Relaxed structures from a DFT study of Zr at the coincidence interface of Ir(111) with Ti-terminated TiN(111)

They can include metastable forms and reference structures, such as a clean host or a free molecule. Learned potentials proposed many of the starting structures, and made any amorphous part.

A slab (Ir95N39Ti52Zr, net moment 8.3 μB), relaxed in r2SCAN with the first 42 atoms held:
187
Lattice="10.8748 0 0 -5.4374 9.4178 0 0 0 33.45" pbc="T T F"
N 9.21 0.513 12.511
N 1.273 1.18 12.511
N 4.221 1.892 12.548
N 7.12 2.71 12.548
N -0.82 3.412 12.482
N 2.065 4.091 12.491
N 4.962 4.812 12.548
N -2.931 5.579 12.491
N -0.003 6.277 12.458
N 2.887 7.002 12.482
N 5.82 7.72 12.511
N -2.076 8.417 12.482
N 0.857 9.162 12.491
Ti 2.953 0.66 13.664
Ti 5.983 1.402 13.664
Ti 8.821 2.228 13.664
Ti 0.802 2.857 13.676
Ti 3.657 3.531 13.664
Ti 6.663 4.481 13.664
Ti -1.256 5.127 13.667
Ti 1.619 5.767 13.667
Ti 4.529 6.525 13.664
Ti -3.367 7.29 13.676
Ti -0.372 7.937 13.667
Ti 2.556 8.684 13.676
Ti 5.435 9.417 13.651
Ir -0.034 1.551 15.805
Ir -1.351 3.859 15.848
Ir -0.003 6.277 15.814
Ir 2.764 6.319 15.848
Ir 4.106 8.614 15.805
Ir -4.081 8.667 15.805
Ir -1.423 8.653 15.848
Ir 8.103 1.493 15.865
Ir 2.675 1.649 15.865
Ir 1.406 3.979 15.853
Ir -2.698 6.206 15.853
Ir 5.525 6.271 15.865
Ir 1.283 8.647 15.853
Ir 5.364 1.596 15.988
Ir 6.804 3.847 15.988
Ir 4.135 3.97 15.988
Ti 2.925 0.724 6.503
Ti 5.852 1.449 6.508
Ti 8.779 2.171 6.503
Ti 0.834 2.895 6.502
Ti 3.762 3.62 6.509
Ti 6.687 4.344 6.508
Ti -1.259 5.067 6.503
Ti 1.672 5.795 6.503
Ti 4.598 6.518 6.503
Ti -3.351 7.243 6.502
Ti -0.423 7.969 6.503
Ti 2.506 8.693 6.502
Ti 5.434 9.417 6.499
N 4.599 0.241 7.615
N 7.526 0.968 7.615
N -0.419 1.69 7.61
N 2.51 2.411 7.614
N 5.434 3.138 7.619
N 8.361 3.862 7.615
N 0.416 4.585 7.61
N 3.344 5.31 7.615
N 6.267 6.034 7.615
N -1.678 6.76 7.61
N 1.252 7.486 7.61
N 4.178 8.21 7.61
N -3.768 8.931 7.61
Ti 9.199 0.485 8.817
Ti 1.255 1.204 8.817
Ti 4.185 1.929 8.829
Ti 7.106 2.66 8.829
Ti -0.842 3.381 8.82
Ti 2.087 4.098 8.818
Ti 5.013 4.824 8.829
Ti -2.935 5.556 8.818
Ti -0.003 6.277 8.812
Ti 2.925 6.998 8.82
Ti 5.85 7.725 8.817
Ti -2.091 8.452 8.819
Ti 0.839 9.177 8.818
N 2.929 0.716 10.066
N 5.856 1.452 10.075
N 8.784 2.179 10.066
N 0.841 2.892 10.06
N 3.763 3.615 10.076
N 6.683 4.346 10.076
N -1.259 5.07 10.055
N 1.67 5.793 10.055
N 4.59 6.518 10.066
N -3.356 7.239 10.06
N -0.421 7.968 10.054
N 2.506 8.7 10.06
N 5.434 9.416 10.063
Ti 4.613 0.233 11.319
Ti 7.543 0.977 11.312
Ti -0.409 1.695 11.296
Ti 2.509 2.391 11.312
Ti 8.36 3.878 11.319
Ti 0.423 4.585 11.309
Ti 3.33 5.301 11.319
Ti 6.251 6.044 11.312
Ti -1.68 6.754 11.309
Ti 1.249 7.491 11.309
Ti 4.168 8.217 11.297
Ti -3.768 8.919 11.297
Ti 5.434 3.137 11.352
Ir 1.342 0.801 18.116
Ir 6.757 0.76 18.148
Ir 9.502 0.764 18.111
Ir 0.004 3.154 18.12
Ir -1.342 5.479 18.137
Ir 1.357 5.517 18.131
Ir -2.713 7.829 18.121
Ir -0.025 7.835 18.131
Ir 2.699 7.848 18.124
Ir 5.458 7.846 18.111
Ir 4.037 0.78 18.157
Ir 5.437 3.139 18.195
Ir 8.176 3.102 18.157
Ir 2.715 3.188 18.15
Ir 4.097 5.53 18.152
Ir 6.834 5.472 18.153
Ir 0.011 0.006 20.311
Ir 5.402 0.002 20.333
Ir -1.349 2.34 20.348
Ir 1.361 2.354 20.349
Ir 0.01 4.706 20.347
Ir 2.724 4.708 20.333
Ir -1.368 7.055 20.347
Ir 1.356 7.073 20.347
Ir 4.078 7.08 20.347
Ir 6.793 7.06 20.346
Ir 2.715 9.416 20.346
Ir 6.798 2.342 20.367
Ir 4.068 2.355 20.37
Ir -2.708 4.692 20.357
Ir 5.441 4.714 20.367
Ir -2.737 9.411 20.351
Ir -0.001 1.565 22.582
Ir 2.714 1.565 22.583
Ir 5.436 1.565 22.584
Ir 8.159 1.554 22.588
Ir -1.357 3.919 22.577
Ir 1.357 3.924 22.577
Ir 4.075 3.927 22.584
Ir 6.796 3.922 22.584
Ir -2.721 6.28 22.577
Ir 0.007 6.283 22.573
Ir 2.717 6.27 22.554
Ir 5.426 6.286 22.588
Ir -4.084 8.631 22.583
Ir -1.362 8.63 22.577
Ir 1.349 8.637 22.556
Ir 4.088 8.639 22.562
Ir 1.36 0.783 24.794
Ir 4.074 0.783 24.79
Ir 6.783 0.796 24.796
Ir 9.53 0.797 24.802
Ir 0.002 3.137 24.783
Ir 2.717 3.136 24.79
Ir 5.435 3.138 24.785
Ir 8.158 3.134 24.787
Ir -1.356 5.493 24.783
Ir 1.351 5.475 24.793
Ir 4.081 5.477 24.798
Ir 6.793 5.494 24.786
Ir -2.721 7.846 24.783
Ir -0.021 7.849 24.794
Ir 5.454 7.852 24.802
Zr 2.716 7.848 24.871
Ir 8.154 0.015 27.033
Ir -1.355 2.366 26.963
Ir 1.357 2.353 26.956
Ir 4.08 2.353 26.956
Ir 6.792 2.365 26.961
Ir -0.007 4.695 26.959
Ir 2.717 4.723 26.968
Ir 5.444 4.697 26.961
Ir 8.156 4.706 26.954
Ir -4.067 7.058 26.963
Ir -1.374 7.058 26.959
Ir 1.343 7.054 27.032
Ir 4.09 7.053 27.034
Ir -2.719 9.411 26.956
Ir 0.011 9.408 26.967
Ir 5.423 9.408 26.973

A slab (Ir96N39Ti52Zr, net moment 8.4 μB), relaxed in r2SCAN with the first 42 atoms held:
188
Lattice="10.8748 0 0 -5.4374 9.4178 0 0 0 33.45" pbc="T T F"
N 9.21 0.513 12.511
N 1.273 1.18 12.511
N 4.221 1.892 12.548
N 7.12 2.71 12.548
N -0.82 3.412 12.482
N 2.065 4.091 12.491
N 4.962 4.812 12.548
N -2.931 5.579 12.491
N -0.003 6.277 12.458
N 2.887 7.002 12.482
N 5.82 7.72 12.511
N -2.076 8.417 12.482
N 0.857 9.162 12.491
Ti 2.953 0.66 13.664
Ti 5.983 1.402 13.664
Ti 8.821 2.228 13.664
Ti 0.802 2.857 13.676
Ti 3.657 3.531 13.664
Ti 6.663 4.481 13.664
Ti -1.256 5.127 13.667
Ti 1.619 5.767 13.667
Ti 4.529 6.525 13.664
Ti -3.367 7.29 13.676
Ti -0.372 7.937 13.667
Ti 2.556 8.684 13.676
Ti 5.435 9.417 13.651
Ir -0.034 1.551 15.805
Ir -1.351 3.859 15.848
Ir -0.003 6.277 15.814
Ir 2.764 6.319 15.848
Ir 4.106 8.614 15.805
Ir -4.081 8.667 15.805
Ir -1.423 8.653 15.848
Ir 8.103 1.493 15.865
Ir 2.675 1.649 15.865
Ir 1.406 3.979 15.853
Ir -2.698 6.206 15.853
Ir 5.525 6.271 15.865
Ir 1.283 8.647 15.853
Ir 5.364 1.596 15.988
Ir 6.804 3.847 15.988
Ir 4.135 3.97 15.988
Zr 5.019 4.811 4.35
Ti 2.924 0.73 6.494
Ti 5.841 1.492 6.49
Ti 8.77 2.181 6.492
Ti 0.848 2.897 6.49
Ti 3.794 3.648 6.534
Ti 6.647 4.356 6.533
Ti -1.264 5.063 6.493
Ti 1.715 5.782 6.484
Ti 4.607 6.475 6.526
Ti -3.384 7.211 6.484
Ti -0.424 7.968 6.49
Ti 2.512 8.689 6.492
Ti 5.429 9.401 6.487
N 4.601 0.243 7.595
N 7.519 0.969 7.595
N -0.42 1.689 7.59
N 2.498 2.395 7.616
N 8.379 3.859 7.616
N 0.42 4.59 7.59
N -1.681 6.76 7.59
N 1.253 7.483 7.59
N 4.17 8.226 7.61
N -3.765 8.925 7.59
N 5.433 3.139 7.667
N 3.346 5.308 7.662
N 6.265 6.031 7.662
Ti 9.193 0.495 8.809
Ti 1.248 1.193 8.809
Ti 4.175 1.917 8.829
Ti 7.118 2.656 8.83
Ti -0.83 3.38 8.812
Ti 2.078 4.089 8.819
Ti -2.919 5.554 8.818
Ti 0.001 6.276 8.797
Ti 2.919 7.012 8.82
Ti 5.847 7.736 8.818
Ti -2.093 8.448 8.804
Ti 0.837 9.179 8.802
Ti 5.013 4.824 8.894
N -0.421 7.968 10.045
N 10.868 0 10.062
N 2.926 0.709 10.063
N 5.856 1.451 10.073
N 8.787 2.181 10.066
N 0.84 2.887 10.059
N 3.758 3.608 10.086
N 6.691 4.345 10.085
N -1.252 5.07 10.051
N 1.669 5.793 10.052
N 4.587 6.525 10.076
N -3.355 7.239 10.057
N 2.503 8.706 10.056
Ti 4.614 0.231 11.316
Ti 7.542 0.974 11.31
Ti -0.409 1.694 11.291
Ti 2.51 2.394 11.307
Ti 8.358 3.877 11.314
Ti 0.42 4.588 11.308
Ti 3.326 5.303 11.324
Ti 6.254 6.045 11.317
Ti -1.679 6.755 11.307
Ti 1.247 7.492 11.307
Ti 4.17 8.214 11.292
Ti -3.764 8.92 11.295
Ti 5.435 3.134 11.357
Ir 1.344 0.803 18.115
Ir 9.502 0.763 18.115
Ir 0.006 3.152 18.118
Ir -1.342 5.479 18.135
Ir 1.358 5.517 18.135
Ir -2.713 7.833 18.119
Ir -0.025 7.837 18.136
Ir 2.699 7.848 18.118
Ir 5.458 7.848 18.115
Ir 4.033 0.782 18.155
Ir 6.757 0.759 18.152
Ir 5.435 3.138 18.193
Ir 8.176 3.103 18.156
Ir 2.714 3.183 18.151
Ir 4.095 5.53 18.155
Ir 6.834 5.472 18.151
Ir 8.152 0 20.343
Ir -1.348 2.341 20.345
Ir 1.36 2.354 20.343
Ir 0.009 4.705 20.344
Ir -1.368 7.055 20.345
Ir 1.355 7.072 20.344
Ir 4.081 7.079 20.345
Ir 6.795 7.06 20.343
Ir -2.737 9.412 20.345
Ir 5.436 9.417 20.334
Ir 6.797 2.344 20.364
Ir 4.068 2.356 20.364
Ir -2.707 4.693 20.354
Ir 2.724 4.726 20.354
Ir 5.443 4.714 20.364
Ir -0.021 9.413 20.354
Ir 0 1.566 22.576
Ir 2.713 1.566 22.578
Ir 5.435 1.566 22.578
Ir 8.159 1.566 22.578
Ir -1.358 3.921 22.57
Ir 1.358 3.922 22.57
Ir 4.075 3.925 22.578
Ir 6.798 3.923 22.578
Ir -2.72 6.278 22.57
Ir -0.002 6.277 22.564
Ir 2.718 6.281 22.571
Ir 5.436 6.282 22.578
Ir -4.082 8.632 22.577
Ir -1.364 8.631 22.571
Ir 1.359 8.632 22.57
Ir 4.078 8.634 22.577
Ir 1.358 0.783 24.786
Ir 4.076 0.782 24.783
Ir 6.796 0.783 24.782
Ir 9.516 0.783 24.787
Ir 0.001 3.138 24.782
Ir 2.717 3.139 24.782
Ir 5.437 3.138 24.784
Ir 8.158 3.137 24.783
Ir -1.358 5.491 24.779
Ir 1.358 5.495 24.779
Ir 4.077 5.495 24.783
Ir 6.797 5.493 24.782
Ir -2.72 7.845 24.782
Ir -0.003 7.846 24.779
Ir 2.716 7.849 24.783
Ir 5.436 7.848 24.787
Ir 8.155 0.001 26.956
Ir -1.358 2.354 26.956
Ir 1.362 2.353 26.956
Ir 4.078 2.353 26.954
Ir 6.796 2.354 26.954
Ir -2.718 4.707 26.953
Ir 0.002 4.707 26.952
Ir 2.719 4.708 26.953
Ir 5.437 4.708 26.954
Ir -1.36 7.061 26.952
Ir 1.359 7.064 26.952
Ir 4.077 7.063 26.955
Ir 6.795 7.06 26.955
Ir -5.438 9.417 26.958
Ir -2.719 9.415 26.956
Ir -0.002 9.417 26.953

A slab (Ir96N39Ti52Zr, net moment 8.4 μB), relaxed in r2SCAN with the first 42 atoms held:
188
Lattice="10.8748 0 0 -5.4374 9.4178 0 0 0 33.45" pbc="T T F"
N 9.21 0.513 12.511
N 1.273 1.18 12.511
N 4.221 1.892 12.548
N 7.12 2.71 12.548
N -0.82 3.412 12.482
N 2.065 4.091 12.491
N 4.962 4.812 12.548
N -2.931 5.579 12.491
N -0.003 6.277 12.458
N 2.887 7.002 12.482
N 5.82 7.72 12.511
N -2.076 8.417 12.482
N 0.857 9.162 12.491
Ti 2.953 0.66 13.664
Ti 5.983 1.402 13.664
Ti 8.821 2.228 13.664
Ti 0.802 2.857 13.676
Ti 3.657 3.531 13.664
Ti 6.663 4.481 13.664
Ti -1.256 5.127 13.667
Ti 1.619 5.767 13.667
Ti 4.529 6.525 13.664
Ti -3.367 7.29 13.676
Ti -0.372 7.937 13.667
Ti 2.556 8.684 13.676
Ti 5.435 9.417 13.651
Ir -0.034 1.551 15.805
Ir -1.351 3.859 15.848
Ir -0.003 6.277 15.814
Ir 2.764 6.319 15.848
Ir 4.106 8.614 15.805
Ir -4.081 8.667 15.805
Ir -1.423 8.653 15.848
Ir 8.103 1.493 15.865
Ir 2.675 1.649 15.865
Ir 1.406 3.979 15.853
Ir -2.698 6.206 15.853
Ir 5.525 6.271 15.865
Ir 1.283 8.647 15.853
Ir 5.364 1.596 15.988
Ir 6.804 3.847 15.988
Ir 4.135 3.97 15.988
Zr 5.854 7.715 4.346
Ti 2.892 0.694 6.485
Ti 5.851 1.45 6.495
Ti 8.783 2.169 6.493
Ti 0.828 2.881 6.49
Ti 3.762 3.626 6.499
Ti 6.676 4.388 6.49
Ti -1.268 5.079 6.491
Ti 1.686 5.798 6.49
Ti 4.629 6.547 6.528
Ti -3.392 7.256 6.527
Ti -0.43 7.966 6.493
Ti 2.55 8.68 6.484
Ti 5.443 9.374 6.523
N 4.596 0.242 7.595
N 7.526 0.966 7.595
N -0.428 1.707 7.61
N 2.512 2.405 7.595
N 5.436 3.14 7.6
N 8.354 3.864 7.595
N 0.416 4.585 7.591
N 3.332 5.294 7.616
N -1.66 6.758 7.611
N 1.256 7.492 7.59
N 6.266 6.036 7.663
N 4.181 8.21 7.657
N -3.77 8.93 7.657
Ti 9.194 0.499 8.818
Ti 1.251 1.216 8.818
Ti 4.182 1.926 8.813
Ti 7.104 2.663 8.813
Ti -0.849 3.391 8.811
Ti 2.081 4.088 8.809
Ti 5.004 4.812 8.829
Ti -2.923 5.554 8.819
Ti 0.009 6.277 8.804
Ti 2.916 6.99 8.821
Ti -2.077 8.451 8.819
Ti 0.843 9.177 8.802
Ti 5.848 7.725 8.883
N 10.869 0.006 10.073
N 2.93 0.716 10.064
N 5.856 1.452 10.066
N 8.779 2.186 10.063
N 0.837 2.895 10.059
N 3.76 3.609 10.072
N 6.683 4.345 10.073
N -1.255 5.072 10.054
N 1.67 5.789 10.053
N 4.584 6.511 10.076
N -3.348 7.238 10.07
N -0.414 7.969 10.051
N 2.506 8.701 10.057
Ti 4.614 0.235 11.316
Ti 7.54 0.978 11.31
Ti -0.407 1.693 11.291
Ti 2.513 2.393 11.311
Ti 5.435 3.136 11.349
Ti 8.36 3.875 11.317
Ti 0.423 4.585 11.305
Ti 3.33 5.304 11.313
Ti 6.25 6.039 11.317
Ti -1.682 6.753 11.306
Ti 1.246 7.494 11.308
Ti 4.164 8.219 11.302
Ti -3.763 8.92 11.302
Ir 1.344 0.803 18.115
Ir 9.502 0.763 18.115
Ir 0.006 3.152 18.118
Ir -1.343 5.479 18.135
Ir 1.357 5.517 18.135
Ir -2.714 7.833 18.119
Ir -0.025 7.837 18.136
Ir 2.699 7.848 18.119
Ir 5.457 7.848 18.115
Ir 4.033 0.782 18.156
Ir 6.756 0.759 18.152
Ir 5.434 3.138 18.193
Ir 8.176 3.103 18.156
Ir 2.713 3.184 18.151
Ir 4.094 5.53 18.155
Ir 6.833 5.472 18.151
Ir 8.152 0 20.343
Ir -1.349 2.342 20.345
Ir 1.36 2.354 20.343
Ir 0.008 4.705 20.344
Ir -1.369 7.055 20.345
Ir 1.354 7.072 20.344
Ir 4.08 7.079 20.345
Ir 6.795 7.06 20.343
Ir -2.737 9.412 20.345
Ir 5.435 9.417 20.334
Ir 6.797 2.344 20.364
Ir 4.067 2.356 20.364
Ir -2.708 4.693 20.354
Ir 2.723 4.726 20.354
Ir 5.442 4.714 20.364
Ir -0.021 9.413 20.354
Ir -0.001 1.566 22.577
Ir 2.713 1.566 22.578
Ir 5.435 1.566 22.578
Ir 8.158 1.566 22.578
Ir -1.359 3.921 22.571
Ir 1.357 3.922 22.57
Ir 4.074 3.925 22.578
Ir 6.797 3.923 22.578
Ir -2.721 6.278 22.57
Ir -0.002 6.277 22.564
Ir 2.717 6.281 22.571
Ir 5.435 6.282 22.578
Ir -4.083 8.632 22.577
Ir -1.365 8.631 22.571
Ir 1.358 8.632 22.57
Ir 4.077 8.634 22.577
Ir 1.357 0.782 24.786
Ir 4.075 0.782 24.783
Ir 6.795 0.783 24.783
Ir 9.515 0.783 24.787
Ir 0 3.138 24.782
Ir 2.716 3.139 24.782
Ir 5.436 3.138 24.784
Ir 8.157 3.137 24.783
Ir -1.359 5.491 24.779
Ir 1.357 5.495 24.779
Ir 4.076 5.495 24.783
Ir 6.796 5.493 24.782
Ir -2.721 7.845 24.782
Ir -0.004 7.846 24.779
Ir 2.715 7.849 24.783
Ir 5.435 7.848 24.787
Ir 8.154 0.001 26.956
Ir -1.359 2.353 26.956
Ir 1.361 2.353 26.956
Ir 4.077 2.352 26.954
Ir 6.795 2.354 26.954
Ir 0.001 4.707 26.952
Ir 2.718 4.708 26.953
Ir 5.436 4.707 26.954
Ir 8.156 4.706 26.953
Ir -1.361 7.06 26.952
Ir 1.358 7.063 26.952
Ir 4.076 7.063 26.955
Ir 6.794 7.06 26.955
Ir -2.72 9.415 26.956
Ir -0.003 9.417 26.953
Ir 5.436 9.417 26.958

A slab (Ir96N39Ti52Zr, net moment 4 μB), relaxed in r2SCAN with the first 42 atoms held:
188
Lattice="10.8748 0 0 -5.4374 9.4178 0 0 0 33.45" pbc="T T F"
N 9.21 0.513 12.511
N 1.273 1.18 12.511
N 4.221 1.892 12.548
N 7.12 2.71 12.548
N -0.82 3.412 12.482
N 2.065 4.091 12.491
N 4.962 4.812 12.548
N -2.931 5.579 12.491
N -0.003 6.277 12.458
N 2.887 7.002 12.482
N 5.82 7.72 12.511
N -2.076 8.417 12.482
N 0.857 9.162 12.491
Ti 2.953 0.66 13.664
Ti 5.983 1.402 13.664
Ti 8.821 2.228 13.664
Ti 0.802 2.857 13.676
Ti 3.657 3.531 13.664
Ti 6.663 4.481 13.664
Ti -1.256 5.127 13.667
Ti 1.619 5.767 13.667
Ti 4.529 6.525 13.664
Ti -3.367 7.29 13.676
Ti -0.372 7.937 13.667
Ti 2.556 8.684 13.676
Ti 5.435 9.417 13.651
Ir -0.034 1.551 15.805
Ir -1.351 3.859 15.848
Ir -0.003 6.277 15.814
Ir 2.764 6.319 15.848
Ir 4.106 8.614 15.805
Ir -4.081 8.667 15.805
Ir -1.423 8.653 15.848
Ir 8.103 1.493 15.865
Ir 2.675 1.649 15.865
Ir 1.406 3.979 15.853
Ir -2.698 6.206 15.853
Ir 5.525 6.271 15.865
Ir 1.283 8.647 15.853
Ir 5.364 1.596 15.988
Ir 6.804 3.847 15.988
Ir 4.135 3.97 15.988
Zr 5.022 4.818 4.355
Ti 2.927 0.728 6.493
Ti 5.838 1.493 6.484
Ti 8.765 2.185 6.492
Ti 0.853 2.899 6.491
Ti 3.793 3.649 6.542
Ti 6.647 4.356 6.543
Ti -1.264 5.066 6.493
Ti 1.718 5.784 6.479
Ti 4.609 6.476 6.536
Ti -3.384 7.208 6.478
Ti -0.424 7.97 6.484
Ti 2.509 8.689 6.492
Ti 5.428 9.397 6.489
N 4.601 0.242 7.595
N 7.519 0.969 7.594
N -0.419 1.69 7.586
N 2.5 2.395 7.613
N 8.379 3.861 7.614
N 0.42 4.59 7.589
N -1.68 6.761 7.59
N 1.252 7.484 7.59
N 4.169 8.227 7.609
N -3.765 8.925 7.589
N 5.433 3.139 7.67
N 3.346 5.309 7.666
N 6.266 6.032 7.666
Ti 9.197 0.492 8.808
Ti 1.249 1.197 8.809
Ti 4.175 1.917 8.832
Ti 7.117 2.655 8.833
Ti -0.834 3.379 8.811
Ti 2.078 4.09 8.822
Ti -2.919 5.554 8.82
Ti 0.003 6.276 8.795
Ti 2.92 7.013 8.823
Ti 5.847 7.736 8.821
Ti -2.095 8.447 8.802
Ti 0.837 9.182 8.8
Ti 5.013 4.824 8.893
N -0.421 7.968 10.044
N 10.869 0.001 10.062
N 2.926 0.709 10.062
N 5.856 1.45 10.072
N 8.788 2.18 10.065
N 0.839 2.888 10.059
N 3.758 3.608 10.086
N 6.691 4.344 10.086
N -1.251 5.07 10.051
N 1.669 5.794 10.051
N 4.587 6.526 10.077
N -3.355 7.239 10.056
N 2.502 8.706 10.056
Ti 4.614 0.231 11.315
Ti 7.543 0.974 11.309
Ti -0.409 1.695 11.291
Ti 2.509 2.394 11.31
Ti 8.358 3.877 11.316
Ti 0.42 4.587 11.307
Ti 3.325 5.303 11.325
Ti 6.255 6.046 11.318
Ti -1.679 6.755 11.306
Ti 1.247 7.491 11.306
Ti 4.17 8.215 11.294
Ti -3.764 8.921 11.294
Ti 5.435 3.133 11.358
Ir 1.343 0.803 18.115
Ir 9.501 0.763 18.115
Ir 0.005 3.152 18.118
Ir -1.343 5.479 18.135
Ir 1.356 5.517 18.135
Ir -2.715 7.832 18.119
Ir -0.026 7.837 18.136
Ir 2.698 7.848 18.119
Ir 5.457 7.848 18.115
Ir 4.032 0.782 18.155
Ir 6.755 0.759 18.152
Ir 5.434 3.138 18.193
Ir 8.175 3.102 18.156
Ir 2.713 3.183 18.151
Ir 4.093 5.53 18.155
Ir 6.833 5.472 18.151
Ir 8.15 0 20.343
Ir -1.35 2.341 20.345
Ir 1.359 2.354 20.343
Ir 0.007 4.705 20.344
Ir -1.37 7.054 20.345
Ir 1.353 7.072 20.345
Ir 4.079 7.078 20.345
Ir 6.794 7.059 20.343
Ir -2.738 9.411 20.345
Ir 5.434 9.416 20.334
Ir 6.795 2.344 20.364
Ir 4.066 2.356 20.364
Ir -2.709 4.692 20.354
Ir 2.722 4.725 20.354
Ir 5.441 4.714 20.364
Ir -0.022 9.413 20.354
Ir -0.003 1.565 22.577
Ir 2.711 1.565 22.578
Ir 5.433 1.565 22.578
Ir 8.157 1.565 22.578
Ir -1.36 3.92 22.571
Ir 1.355 3.921 22.57
Ir 4.073 3.924 22.578
Ir 6.796 3.922 22.578
Ir -2.723 6.277 22.571
Ir -0.004 6.277 22.564
Ir 2.715 6.28 22.571
Ir 5.433 6.281 22.578
Ir -4.084 8.632 22.577
Ir -1.366 8.63 22.571
Ir 1.356 8.631 22.57
Ir 4.076 8.633 22.577
Ir 1.355 0.782 24.786
Ir 4.073 0.781 24.783
Ir 6.793 0.782 24.783
Ir 9.513 0.782 24.787
Ir -0.002 3.137 24.783
Ir 2.715 3.138 24.782
Ir 5.434 3.138 24.784
Ir 8.155 3.136 24.783
Ir -1.361 5.49 24.78
Ir 1.355 5.494 24.779
Ir 4.074 5.494 24.783
Ir 6.794 5.492 24.782
Ir -2.723 7.844 24.782
Ir -0.006 7.845 24.78
Ir 2.714 7.848 24.783
Ir 5.433 7.847 24.787
Ir 8.152 0 26.956
Ir 1.359 2.352 26.956
Ir 4.075 2.352 26.954
Ir 6.794 2.353 26.954
Ir 9.514 2.353 26.956
Ir -0.001 4.707 26.952
Ir 2.716 4.707 26.953
Ir 5.434 4.707 26.954
Ir 8.154 4.706 26.953
Ir -1.363 7.06 26.952
Ir 1.356 7.063 26.952
Ir 4.074 7.062 26.956
Ir 6.792 7.06 26.956
Ir -2.722 9.414 26.956
Ir -0.004 9.416 26.953
Ir 5.434 9.416 26.958
